Calculated properties

C15H11F3N2O2Pd (Cc, No. 9); r2SCAN+rVV10; energy separation between the two highest valence bands: 0.00 eV
C3H4N6O2 (P21/c, No. 14); r2SCAN+rVV10; energy separation between the two highest valence bands: 0.00 eV
LiTl2IrCl6 (P-3m1); r2SCAN+rVV10; energy separation between the two highest valence bands: 0.00 eV
Fr2YInBr6 (Fm-3m); r2SCAN+rVV10; energy separation between the two highest valence bands: 1.80 eV
uranium titanium niobium oxide UTiNb2O10 (Fddd, No. 70); r2SCAN meta-GGA; energy separation between the two highest valence bands: 0.00 eV
C13H10Br2N2O (C2/c, No. 15); r2SCAN+rVV10; energy separation between the two highest valence bands: 0.00 eV
HgTeF6 (P-31c, No. 163); r2SCAN meta-GGA; energy separation between the two highest valence bands: 0.52 eV
CdCaSi2O6 (P-1, No. 2); r2SCAN meta-GGA; energy separation between the two highest valence bands: 0.00 eV
Na2ZnBe2O4 (C2/m); r2SCAN meta-GGA; energy separation between the two highest valence bands: 1.29 eV
BiAgTeSe (P63mc, No. 186); r2SCAN+rVV10; energy separation between the two highest valence bands: 0.00 eV
barium neodymium indium oxide BaNd2In2O7 (P42/mnm, No. 136); r2SCAN meta-GGA; energy separation between the two highest valence bands: 0.00 eV
Ca2P2O7 (C2/m); r2SCAN meta-GGA; energy separation between the two highest valence bands: 0.20 eV
lanthanum rhenium cadmium hydride LaReCdH6 (F-43m, No. 216); r2SCAN meta-GGA; energy separation between the two highest valence bands: 0.01 eV
yttrium copper sulfide YCu3S3 (R-3, No. 148); r2SCAN meta-GGA; energy separation between the two highest valence bands: 0.00 eV
C8H16N2O8S2 (P-1); r2SCAN+rVV10; energy separation between the two highest valence bands: 0.09 eV
C2H6N2S (P-1); r2SCAN+rVV10; energy separation between the two highest valence bands: 0.02 eV